Calculated properties

r2SCAN+rVV10 gives the reaction Zr-O + H2 → Zr-H + H-O of one molecule with one Zr-O bond in amorphous Zr2Al2O7 (at one 2 Å bond picked for a low product, with the attacked Zr bonded to 6 O, and the leaving O to 3 Zr at angles of 103° and 126° to the bond, before the molecule comes) (remark: a learned potential made the glass) a Bader charge on Zr at the site of attack of 2.61 e and a q_Bader(leaving O) of -1.29 e.